Q: What does HSE06-D3(BJ)//r2SCAN+rVV10 give for the reaction O-H* + MoO2Cl2 → O-MoO2Cl* + HCl at a full inhibitor layer of butylphosphonic acid (bound by BuPO3H2 + OH* → PC4H10O3* + H2O; 3.3 per nm²) on a-HfO2 with an OH site density of 6.7 sites/nm² (cell footprint 1.19 nm²) (remark: not checked against measurements; one patch of a glass that a learned potential made)?
A: The transition-state energy (relative to the separated reactants) is 0.05 eV, the activation barrier (from the adsorbed state) is 0.87 eV, the shift of the transition-state energy by the inhibitor (inhibited less uninhibited surface, each at its best site) is 1.20 eV, the reaction energy (from the separated reactants to the adsorbed products) is -0.12 eV and the reaction energy (from the separated reactants to the separated products) is -0.10 eV.